A neutral antimony-on-palladium antisite defect (6-fold site) in Ba1 Pd6 Sb4 (space group P-6m2) (33-atom cell) was studied in HSE, where its density of states within about 0.4 eV of the Fermi energy equals 0.325 states/eV per atom.

Within MS1, Pd3Sb2S2 (space group I213) is found to have a density of states within about 0.4 eV of the Fermi energy of 0.263 states/eV per atom.

Co1 Nb3 Sb1 (space group P21/m) was studied in GGA-PBEsol, where its density of states within about 0.4 eV of the Fermi energy equals 0.825 states/eV per atom, its shear modulus (VRH average) equals 62.53 GPa, its isotropic Young's modulus in the Voigt–Reuss–Hill (VRH) scheme equals 166.4 GPa, its max. Γ phonon freq. (computed cell) equals 335.2 cm^-1, its Poisson's ratio (Voigt–Reuss–Hill average) equals 0.331 and its polycrystalline longitudinal elastic wave velocity vl equals 5.304 km s⁻¹.

A chlorine-on-carbon substitution in C2 Ge1 In1 Mo4 (space group P-6m2) (1 in 8) was studied in rev-vdW-DF2, where its density of states within about 0.4 eV of the Fermi energy equals 0.576 states/eV per atom.

Within r²SCAN, La1 Mo1 O4 (space group C2/c) is found to have a density of states within about 0.4 eV of the Fermi energy of 0.206 states/eV per atom, a spin polarization ratio near the Fermi energy of 97.07 % and a largest local magnetic moment (spin contribution) of 0.542 μB.

A neutral missing gallium atom (8-fold site) in Ga5 Mg2 (space group I4/mmm) (28-atom cell) was studied in HSE, where its density of states within about 0.4 eV of the Fermi energy equals 0.264 states/eV per atom.

Within GGA-PBEsol, PtAl3InGa (space group I212121) is found to have a density of states within about 0.4 eV of the Fermi energy of 0.283 states/eV per atom, a max. Γ phonon freq. (computed cell) of 330.1 cm^-1 and an excess enthalpy over a mechanical mixture of P4/mmm PtAl4Ga and P4/mmm PtIn4Ga of 34.16 meV atom⁻¹.

A neutral missing silicon atom in Au1 Si1 Sr1 (space group P63/mmc) (24-atom cell) was studied in HSE, where its density of states within about 0.4 eV of the Fermi energy equals 0.438 states/eV per atom.

Within HSE12s, a silver-on-iridium substitution in Ir1 La1 Ni2 (space group R3m) (1 in 8) is found to have a density of states within about 0.4 eV of the Fermi energy of 0.468 states/eV per atom.

Within GGA-PBEsol, Ir2 La1 Ta2 (space group I4/mmm) is found to have a density of states within about 0.4 eV of the Fermi energy of 0.616 states/eV per atom, a shear modulus (VRH average) of 58.40 GPa, an isotropic Young's modulus in the Voigt–Reuss–Hill (VRH) scheme of 157.0 GPa, an elastic constant C11 of 264.1 GPa, an elastic constant C12 of 135.3 GPa and an elastic constant C13 of 125.5 GPa.

A thallium-on-indium substitution (site 1 of 2) in In3 Mg1 Rh4 (space group I4/mmm) (16.7% Tl) was studied in vdW-DF-cx, where its density of states within about 0.4 eV of the Fermi energy equals 0.285 states/eV per atom.

Within rev-vdW-DF2, Zr substituting for Y (14-fold site) in Y6PdIn2 (space group P-62m) (1 in 18) is found to have a density of states within about 0.4 eV of the Fermi energy of 1.386 states/eV per atom.

Within HSE, a palladium-on-gold substitution (14-fold site) in Au3 Cu1 Mg4 (space group R-3m) (1 in 12) is found to have a density of states within about 0.4 eV of the Fermi energy of 0.237 states/eV per atom.

Within r²SCAN, a neutral missing yttrium atom in Ca1 La9 Y2 (space group P4/mmm) (24-atom cell) is found to have a density of states within about 0.4 eV of the Fermi energy of 1.426 states/eV per atom.

Al2 Co3 Si1 (space group P4/mmm) was studied in r²SCAN, where its density of states within about 0.4 eV of the Fermi energy equals 0.307 states/eV per atom, its spin polarization ratio near the Fermi energy equals 52.54 % and its largest local magnetic moment (spin contribution) equals 0.700 μB.

Within r²SCAN, a neutral missing iron atom (site 4 of 4) in Fe8 Mg1 Ta3 (space group P3m1) (36-atom cell) is found to have a density of states within about 0.4 eV of the Fermi energy of 0.718 states/eV per atom, a spin polarization ratio near the Fermi energy of 4.29 %, a net magnetic moment of the simulation cell (spin only) of 38.7 μB and a largest local magnetic moment (spin contribution) of 2.187 μB.